Formula	Functional	Remark	Dissociation energy at 0 K [eV]
the gas-phase dissociation IF7⁻ → IF6⁻ + F	ωB97M-V//ωB97X-D3(BJ)	not checked against measurements; unsure, as CCSD(T) disagrees	1.16
dissociation of gaseous SnH2Cl⁺ into SnH2 and Cl⁺	ωB97M-V//ωB97X-D3(BJ)	not checked against measurements	8.02